| formula | system | functional | remark | result |
|---|---|---|---|---|
| HCOO/Rh(211) with 1.7 acac nm⁻² preadsorbed | 1.78 nm² cell, acac: acetylacetonate | r2SCAN+rVV10//rev-vdW-DF2 | the same calculation in rev-vdW-DF2 missed its lab check on clean surfaces; the slab's lower magnetic state isn't used | formation energy (against H2O(g), CH4(g) and H2(g)) 0.78 eV |
| CH2CH(CH2)O adsorbed on Ir(100) | - | r2SCAN+rVV10//rev-vdW-DF2 | the same calculation in rev-vdW-DF2 missed its lab check | formation energy (against CH4(g), H2O(g) and H2(g)) 1.85 eV |
| HCOO on Cl/Ru(0001) at an Cl precoverage of 5.9 atoms/nm² | A = 1.02 nm² | RPBE//rev-vdW-DF2 | the same calculation in rev-vdW-DF2 missed its lab check on clean surfaces | formation energy (against H2O(g), CH4(g) and H2(g)) 1.93 eV; change in adsorption energy from the clean surface (positive if weaker) 0.37 eV |